DFT results

Within DFT (r2SCAN), I trapped at a vacancy in Ir (Fm-3m) (I next to 12 Ir) is found to have an energy quantum of the softest of the three localised iodine vibrations with the host held fixed of 12 meV, an I LVM energy (middle of 3 modes, fixed host) of 12 meV and a highest of the three localised-mode energies of iodine (frozen host) of 12 meV.

Interstitial I diffusion in Cu (Fm-3m, cubic) (at rest I takes a site of Cu and pushes that atom out, at the highest saddle for diffusion in three dimensions, I next to 8 Cu, host Cu displaced off the lattice sites) was studied in DFT (r2SCAN), where its lower I vibrational frequency ħω normal to the jump path in a rigid host lattice equals 21 meV and its upper local-mode energy ħω_⊥ of iodine transverse to the path (frozen host) equals 21 meV.